First-principles data

According to r2SCAN, CdZn2S3 (space group Cc) has an average phonon frequency of the Cd atoms of 102 cm^-1, an average phonon frequency of the Zn atoms of 147 cm^-1 and an average phonon frequency of the S atoms of 267 cm^-1.

At the r2SCAN+U+rVV10 level, CoMn3O8 (space group R-3m) shows an average phonon frequency of the Co atoms of 340 cm^-1, an average phonon frequency of the Mn atoms of 336 cm^-1 and an average phonon frequency of the O atoms of 501 cm^-1.

According to r2SCAN, ZrNi2Al5 (space group I4/mmm) has an average phonon frequency of the Zr atoms of 197 cm^-1, an average phonon frequency of the Ni atoms of 179 cm^-1 and an average phonon frequency of the Al atoms of 281 cm^-1.

At the r2SCAN level, Ca2RhNbO6 (space group P2_1/c) shows an average phonon frequency of the Ca atoms of 207 cm^-1, an average phonon frequency of the Rh atoms of 253 cm^-1, an average phonon frequency of the Nb atoms of 254 cm^-1 and an average phonon frequency of the O atoms of 430 cm^-1.

According to r2SCAN+rVV10, CsLa2CuTeS3 (space group Cmcm) has an average phonon frequency of the Cs atoms of 61 cm^-1, an average phonon frequency of the La atoms of 114 cm^-1, an average phonon frequency of the Cu atoms of 93 cm^-1, an average phonon frequency of the Te atoms of 91 cm^-1 and an average phonon frequency of the S atoms of 218 cm^-1.

According to r2SCAN+U, MnPt3O6 (space group Cmmm) has an average phonon frequency of the Mn atoms of 167 cm^-1, an average phonon frequency of the Pt atoms of 190 cm^-1 and an average phonon frequency of the O atoms of 520 cm^-1.

According to r2SCAN+U, inverse spinel nickel ferrite (space group Imma) has an average phonon frequency of the Ni atoms of 234 cm^-1, an average phonon frequency of the Fe atoms of 259 cm^-1 and an average phonon frequency of the O atoms of 447 cm^-1.

According to r2SCAN, Ba4Cu3SnO9 (space group Pm-3n) has an average phonon frequency of the Ba atoms of 113 cm^-1, an average phonon frequency of the Cu atoms of 211 cm^-1, an average phonon frequency of the Sn atoms of 212 cm^-1 and an average phonon frequency of the O atoms of 348 cm^-1.

At the r2SCAN+rVV10 level, digallium pentatelluride (space group I4/m) shows an average phonon frequency of the Ga atoms of 159 cm^-1 and an average phonon frequency of the Te atoms of 99 cm^-1.

At the r2SCAN level, Dy2OS2 (space group Pnma) shows an average phonon frequency of the Dy atoms of 120 cm^-1, an average phonon frequency of the O atoms of 433 cm^-1 and an average phonon frequency of the S atoms of 233 cm^-1.

At the r2SCAN level, SrHg2O2Cl2 (space group P2_1/c) shows an average phonon frequency of the Sr atoms of 116 cm^-1, an average phonon frequency of the Hg atoms of 89 cm^-1, an average phonon frequency of the O atoms of 400 cm^-1 and an average phonon frequency of the Cl atoms of 140 cm^-1.

According to r2SCAN+rVV10, AgIn5S8 (space group P-42m) has an average phonon frequency of the Ag atoms of 67 cm^-1, an average phonon frequency of the In atoms of 123 cm^-1 and an average phonon frequency of the S atoms of 246 cm^-1.

At the r2SCAN level, LaDy3S6 (space group P2_1/m) shows an average phonon frequency of the La atoms of 110 cm^-1, an average phonon frequency of the Dy atoms of 106 cm^-1 and an average phonon frequency of the S atoms of 231 cm^-1.

At the r2SCAN+U level, SrNiTeO6 (space group P312) shows an average phonon frequency of the Sr atoms of 130 cm^-1, an average phonon frequency of the Ni atoms of 367 cm^-1, an average phonon frequency of the Te atoms of 252 cm^-1 and an average phonon frequency of the O atoms of 475 cm^-1.

According to r2SCAN, MgIrTaO6 (space group P4_2nm) has an average phonon frequency of the Mg atoms of 320 cm^-1, an average phonon frequency of the Ir atoms of 203 cm^-1, an average phonon frequency of the Ta atoms of 151 cm^-1 and an average phonon frequency of the O atoms of 465 cm^-1.

At the r2SCAN+rVV10 level, Cd3Tl2Sb3 (space group C2/m) shows an average phonon frequency of the Cd atoms of 85 cm^-1, an average phonon frequency of the Tl atoms of 40 cm^-1 and an average phonon frequency of the Sb atoms of 103 cm^-1.

According to r2SCAN, ZnAu2F8 (space group P2_1/c) has an average phonon frequency of the Zn atoms of 180 cm^-1, an average phonon frequency of the Au atoms of 146 cm^-1 and an average phonon frequency of the F atoms of 317 cm^-1.

According to r2SCAN, ZnBeS2 (space group Pmn2_1) has an average phonon frequency of the Zn atoms of 158 cm^-1, an average phonon frequency of the Be atoms of 475 cm^-1 and an average phonon frequency of the S atoms of 288 cm^-1.

According to r2SCAN, CaCo2As2 (space group I4/mmm) has an average phonon frequency of the Ca atoms of 169 cm^-1, an average phonon frequency of the Co atoms of 196 cm^-1 and an average phonon frequency of the As atoms of 187 cm^-1.

At the r2SCAN level, gamma-BiB3O6 (space group P21/c) shows an average phonon frequency of the Bi atoms of 98 cm^-1, an average phonon frequency of the B atoms of 842 cm^-1 and an average phonon frequency of the O atoms of 573 cm^-1.

According to r2SCAN+rVV10, Cd2Sn2SbAs3 (space group C2) has an average phonon frequency of the Cd atoms of 98 cm^-1, an average phonon frequency of the Sn atoms of 131 cm^-1, an average phonon frequency of the Sb atoms of 124 cm^-1 and an average phonon frequency of the As atoms of 165 cm^-1.

At the r2SCAN+rVV10 level, C6ON2S4F (space group Cmc21) shows an average phonon frequency of the C atoms of 864 cm^-1, an average phonon frequency of the O atoms of 470 cm^-1, an average phonon frequency of the N atoms of 614 cm^-1, an average phonon frequency of the S atoms of 292 cm^-1 and an average phonon frequency of the F atoms of 353 cm^-1.

At the r2SCAN+rVV10 level, RhTe6I3 (space group R-3c) shows an average phonon frequency of the Rh atoms of 179 cm^-1, an average phonon frequency of the Te atoms of 112 cm^-1 and an average phonon frequency of the I atoms of 68 cm^-1.

According to r2SCAN, half-Heusler ThNiSn has an average phonon frequency of the Th atoms of 103 cm^-1, an average phonon frequency of the Ni atoms of 133 cm^-1 and an average phonon frequency of the Sn atoms of 129 cm^-1.

At the r2SCAN+U level, dicalcium ferrite (space group Pnma) shows an average phonon frequency of the Ca atoms of 213 cm^-1, an average phonon frequency of the Fe atoms of 263 cm^-1 and an average phonon frequency of the O atoms of 399 cm^-1.

According to r2SCAN, AuO (space group C2/c) has a ⟨ω_ph⟩ of 305 cm^-1, a first-moment Debye temperature of 586 K, a width of the largest phonon bandgap of 141 cm^-1, a zero-point energy of 56.8 meV/atom and a constant-volume specific heat capacity at 298 K of 0.187 J g⁻¹ K⁻¹.

According to r2SCAN, calcium borohydride borate (space group Cmc2_1) has an average phonon frequency of the Ca atoms of 183 cm^-1, an average phonon frequency of the H atoms of 1319 cm^-1, an average phonon frequency of the B atoms of 661 cm^-1 and an average phonon frequency of the O atoms of 475 cm^-1.

According to r2SCAN, skutterudite rhodium triantimonide has a ⟨ω_ph⟩ of 150 cm^-1, a first-moment Debye temperature of 289 K, a width of the largest phonon bandgap of 0 cm^-1, a zero-point energy of 28.0 meV/atom and a constant-volume specific heat capacity at 298 K of 0.203 J g⁻¹ K⁻¹.

According to r2SCAN, Mn2Ga5 (space group P4/mbm) has an average phonon frequency of the Mn atoms of 190 cm^-1 and an average phonon frequency of the Ga atoms of 149 cm^-1.

According to r2SCAN, CuGeAsSe (space group R3m) has a ⟨ω_ph⟩ of 163 cm^-1, a first-moment Debye temperature of 313 K, a width of the largest phonon bandgap of 19 cm^-1, a zero-point energy of 30.3 meV/atom and a constant-volume specific heat capacity at 298 K of 0.324 J g⁻¹ K⁻¹.

At the r2SCAN+rVV10 level, Mo2TeSeS2 (space group P3m1) shows an average phonon frequency of the Mo atoms of 225 cm^-1, an average phonon frequency of the Te atoms of 147 cm^-1, an average phonon frequency of the Se atoms of 192 cm^-1 and an average phonon frequency of the S atoms of 303 cm^-1.

According to r2SCAN+U, Sr2CoRhO6 (space group C2/m) has a ⟨ω_ph⟩ of 300 cm^-1, a first-moment Debye temperature of 575 K, a width of the largest phonon bandgap of 33 cm^-1, a zero-point energy of 55.7 meV/atom and a constant-volume specific heat capacity at 298 K of 0.473 J g⁻¹ K⁻¹.